Calculated properties

* interstitial H near the interfaces of the ZrO2/SiO2 stack on Si(001), 2.7 Å inside a-SiO2, from interface 3, the second interface of SiO2 with ZrO2, bonded to 1 O in the +1 charge state and to 1 Si in the -1 state: DFT-HSE06 (remark: one site in one model; shallow levels aren't counted) stable charge state q for E_F = E_V (Si) 1 e, most stable charge state for a Fermi level at the Si conduction-band edge -1 e
* m-HfO2, Mg_Hf–Nb_Hf center, charge -2, spin 1/2, about C1 symmetry, nucleus: Hf with 7 O at 2.06 to 2.27 Å, 3.28 Å from the atom with the most spin: DD-PBE0 on HSE06 geometries (remark: hardly checked against measurements for such a metal; the isotropic part lacks core polarization) ¹⁷⁷Hf isotropic hyperfine parameter a_iso 9.89 MHz, ¹⁷⁷Hf anisotropic hyperfine parameter b (A∥ = a + 2b) 0.27 MHz
* alpha-GaN, Fe_Ga–O_N center, charge +1, spin 5/2, about Cs symmetry, nucleus: Fe with 3 N at 1.94 Å and 1 O at 2.03 Å, part of the defect and with the most spin: DD-PBE0 on HSE06 geometries N↑ − N↓ in the atom's Voronoi cell 4.081 electrons
* pre-reactive complex in the gas-phase reaction of TaF5 with CH3C(O)OH forming Ta(CH3C(O)O)F4 and HF, S = 0: ωB97M-V//ωB97X-D3(BJ) (remark: not checked against measurements) H(298 K) − ΣH(free reactants, 298 K) -125.2 kJ mol⁻¹
* gas-phase formation of Si(CH3)3(OCH2CH3) and HCl from SiCl(CH3)3 and CH3CH2OH by protonolysis: r2SCAN-D4//ωB97X-D3(BJ) H(products) − H(reactants) at 298 K 5.6 kJ mol⁻¹
* clean Si(111)-(2×2) with adatoms, reaction GeH3SiH3(g) → GeH2SiH3* + H* (dissociative adsorption; GeH2SiH3 goes to the Si adatom and H to the Si rest atom) at an adatom and the nearest rest atom (bare Si and bare Si), cell cross-section 1.54 nm² parallel to the surface: HSE06-D3(BJ)//r2SCAN+rVV10 (remark: not checked against measurements) pre-reaction adsorption energy, negative when bound -0.54 eV, reaction energy from separated reactants to product -2.37 eV
* BaZrO3 (perovskite, 8 f.u. cell, 1 Mg in place of Ba), stress-free, space group Amm2, pseudocubic axes a ≤ b ≤ c, single domain at 0 K and fixed strain: DFT (LDA) (remark: the same calculation in r2SCAN+rVV10 missed its lab check; the cell is polar, so this may be a frozen ferroelectric's response) average static permittivity ⟨ε_s⟩ 33.6, a-axis static dielectric constant 34.4, static relative permittivity along the b axis 33.2, static permittivity ε_c 33.2
* zircon-type ZrSiO4, La_Zr–V_O center, charge -2, spin 1/2, about Cs symmetry, nucleus: Zr with 7 O at 2.13 to 2.32 Å, with the most spin: DD-PBE0 on HSE06 geometries N↑ − N↓ in the atom's Voronoi cell 0.527 electrons
* non-crystalline In–Ga–Zn oxide with [In]:[Ga]:[Zn] = 3:1:2, O atom (bonded to 1 In and 2 Zn; 3.20 Å from the defect) at interstitial H (charge -1; as a hydroxyl; nearest metals Ga at 2.4 Å, Ga at 2.5 Å, In at 2.6 Å, In at 2.7 Å and Zn at 3.2 Å): LAK on r2SCAN geometries (remark: such values missed their lab check; a learned potential made the glass; it may ionize in a larger cell; metals trap two of the electrons, and in HSE06 such forms are almost never as stable as charge +1) ¹⁷O C_Q 2.19 MHz
* non-crystalline In–Ga–Zn oxide with [In]:[Ga]:[Zn] = 1:4:1, Zn atom (bonded to 4 O; 3.37 Å from the defect) at interstitial H (charge +1; as a hydroxyl; nearest metals Ga at 2.4 Å, Zn at 2.5 Å, In at 2.6 Å, In at 2.8 Å and Zn at 3.4 Å): DFT-r2SCAN (remark: not checked against measurements; a learned potential made the glass; without the cell's charged background, about 0.2 eV higher per unit of positive charge; with the core hole its sign may differ) initial-state Zn 1s binding energy relative to the average for zinc in the defect-free film 0.41 eV, Zn 1s binding energy shift without final-state effects, relative to the same atom in the absence of the defect 0.13 eV
* Zr_Si defect 4.9 Å beneath the Ni/Si-terminated (111) surface of NiSi, unit cell with b < a < c: r2SCAN+rVV10 on rescaled rev-vdW-DF2 geometries (remark: the same calculation in rev-vdW-DF2 missed its lab check on pure metals) substitution energy E_sub (Zr on the Si site, elemental solid reference states) 0.67 eV
* interstitial O near the Al2O3–In0.5Ga0.5As(001) interface (As-terminated In0.5Ga0.5As), 3.1 Å into the In0.5Ga0.5As from interface 1, the upper As-terminated (001) face of In0.5Ga0.5As against Al2O3, bonded to 1 As + 1 Ga at charge 0, bonded to 1 Al + 1 Ga at charge -2: DFT-HSE06 (remark: one site in one model; a metastable level; not converged with the cell's size; its depth differs with its charge; this method missed its lab check) -1/-2 trap level above the In0.5Ga0.5As valence band edge 0.47 eV, conduction band minimum of In0.5Ga0.5As minus the (-1/-2) charge transition level 0.05 eV, defect level (-1/-2) above E_V of a-Al2O3 4.54 eV, trap level (-1/-2) below E_C of a-Al2O3 0.90 eV
* corundum (Al2O3), Cl_O–Si_Al center, charge -1, spin 1/2, about C1 symmetry, nucleus: Cl with 3 Al at 2.13 to 2.22 Å, part of the defect, 2.71 Å from the atom with the most spin: PBEsol on HSE06 geometries N↑ − N↓ in the atom's Voronoi cell 0.074 electrons
* non-crystalline In–Ga–Zn oxide with [In]:[Ga]:[Zn] = 2:1:1, hydroxyl's H at an O vacancy holding two H (charge +2): DFT-r2SCAN (remark: such values missed their lab check, which had only other elements; a learned potential made the glass; some sites include a lasting rearrangement of the glass) absolute ²H quadrupole coupling constant C_Q, averaged over 8 sites 0.239 MHz, minimum magnitude of the ²H quadrupolar coupling constant C_Q over 8 sites 0.177 MHz, unsigned quadrupolar coupling C_Q of the ²H nucleus, greatest value among 8 sites 0.290 MHz, site-to-site variation in the absolute ²H quadrupole coupling constant C_Q (1σ, 8 sites) 0.042 MHz
* monoclinic As2Se3 in C2/m, no. 12, Au_i center: r2SCAN+rVV10 d_NN(Au–Se) at q = +1 2.42 Å, d_NN(Au–Se) at q = -1 2.46 Å
* amorphous In2O3, O atom (bonded to 4 In; 3.59 Å from the defect) at an O vacancy holding one H (charge +1; as H on metal; the missing O was bonded to 4 In; nearest metals In at 2.0 Å, In at 2.1 Å, In at 2.2 Å, In at 2.9 Å and In at 3.5 Å): HSE06 on r2SCAN geometries (remark: such values missed their lab check; a learned potential made the glass) ¹⁷O C_Q 4.85 MHz
* oxygen interstitial near the interface between orthorhombic Hf0.5Zr0.5O2(100) and amorphous Al2O3, 0.6 Å into the orthorhombic Hf0.5Zr0.5O2 from interface 1, bonded to 1 Al + 1 Hf + 1 O + 1 Zr at charge +2, bonded to 1 Al + 1 Hf + 1 Zr at charge -2, Fermi level at the VBM of orthorhombic Hf0.5Zr0.5O2, against O2 molecules: DFT-r2SCAN (remark: one site in one model; the defect moves or rebonds away from this site; not checked against measurements) E_form(q = +2) 0.05 eV, E_form(q = -1) 2.82 eV, E_form(q = -2) 4.26 eV
* gallium zinc oxide (amorphous, 1 Ga per 5 Zn), O atom (bonded to 1 Ga and 3 Zn; 2.94 Å from the defect) at interstitial H (charge +1; as a hydroxyl; nearest metals Zn at 2.5 Å, Zn at 2.5 Å, Zn at 2.6 Å, Zn at 2.8 Å and Zn at 2.9 Å): LAK on r2SCAN geometries (remark: such values missed their lab check; a learned potential made the glass; includes a lasting rearrangement of the glass) ¹⁷O C_Q -2.98 MHz
* Si0.5Ge0.5(100)-(2×1):Cl with one Cl per dimer atom, C atom (in C6H16NSi; bonded to 3 H and C; one of 4 alike) of reacted SiH3(NiPr2) (split into C6H16ClNSi (with Cl from the slab, with no bond to the surface) and H (on Ge)), 0.82 nm⁻² coverage: HSE06 ΔSCF on r2SCAN+rVV10 geometries (remark: not checked against measurements; one random arrangement of the alloy; other products may be lower) C 1s BE shift (reference: C attached to C and 3 H in SiH3(NiPr2) vapor) -0.68 eV
* gallium zinc oxide (amorphous, 2 Ga per 1 Zn), O atom (bonded to 2 Ga and 1 Zn; 2.20 Å from the defect) at an O vacancy holding one H (charge +1; as H on metal; the missing O was bonded to 2 Ga and 1 Zn; nearest metals Ga at 1.9 Å, Zn at 2.0 Å, Ga at 2.5 Å, Ga at 2.5 Å and Zn at 3.5 Å): DFT-r2SCAN (remark: not checked against measurements; a learned potential made the glass; includes a lasting rearrangement of the glass; without the cell's charged background, about 0.2 eV higher per unit of positive charge; with the core hole its sign may differ) initial-state O 1s binding energy relative to the average for oxygen in the defect-free film 0.23 eV, O 1s binding energy shift without final-state effects, relative to the same atom in the absence of the defect 0.86 eV
* beta-Si3N4 in P63/m, C on Si's site next to Ge on Si's site, charge +1, spin 1/2, about C1 symmetry, nucleus: Ge with 4 N at 1.80 to 1.90 Å, part of the defect, 3.34 Å from the atom with the most spin: DFT-HSE06 e²qQ/h of ⁷³Ge -26.5 MHz, electric field gradient asymmetry parameter 0.66, N↑ − N↓ in the atom's Voronoi cell -0.001 electrons, p-orbital spin population in the atom's PAW sphere -0.001 electrons
* isolated slab with 6 metal-atom layers built from bulk P21/c Hf0.5Zr0.5O2 in the (-111) orientation, Hf and Zr alternating by plane, bare surfaces, substitutional Sr on Hf (1) and O vacancies (1) per 44 Å² cell, dopants in the middle of the film: r2SCAN+rVV10 (remark: not checked against measurements) mean change on doping in the bond vectors of cation layer 1, counted from the surface, mean of both faces 0.07 Å, mean change on doping in the bond vectors of cation layer 2, counted from the surface, mean of both faces 0.10 Å, mean change on doping in the bond vectors of cation layer 3, counted from the surface, mean of both faces 0.34 Å
* non-crystalline In–Ga–Zn oxide with [In]:[Ga]:[Zn] = 2:1:2, O atom (bonded to 3 In and 1 Zn; 3.21 Å from the defect) (the higher in coupling of 2 such) at an O vacancy with one H 2.2 Å away (charge -1; as H on metal; the missing O was bonded to 2 In and 1 Zn; the metals nearest to the vacant site are Zn at 1.7 Å, In at 2.0 Å, In at 2.4 Å, Zn at 2.9 Å and Ga at 3.5 Å): LAK on r2SCAN geometries (remark: such values missed their lab check; a learned potential made the glass; metals trap two of the electrons, and in HSE06 such forms are almost never as stable as charge +1) ¹⁷O C_Q 2.61 MHz
* tetragonal PbTiO3 in P4mm, K on Ti's site: DD-RSH-CAM (3−/1−) CTL above the VBM 0.75 eV, (3−/1−) CTL below the CBM 3.11 eV